DFT results

When interstitial H in In₃GaO₆ (R3̄) is calculated with r2SCAN, against HSE06's band edges, the H⁺ interstitial formation energy at the top of the valence band (chemical potential from H₂ gas) is -1.72 eV. When interstitial H in bixbyite In2O3 (Ia-3) is calculated with r2SCAN, against HSE06's band edges, the H⁺ interstitial formation energy at the top of the valence band (chemical potential from H₂ gas) is -1.80 eV.